Computed values

TeMoO₆ (P4/mmm), external pressure of 5 GPa by DFT-PBE => V/N 13.4 Å³/atom